| Compound | System | Functional | Remark | E_seg vs. substitutional solute in bulk HfO2 (E_seg < 0: segregation favored) [eV] |
|---|---|---|---|---|
| (011) twin boundary in monoclinic HfO2 with Ti substituted on a Hf site | substituting on the most open Hf site, charge 0, one solute atom per 1.13 nm² | r²SCAN | not checked against measurements | -0.42 |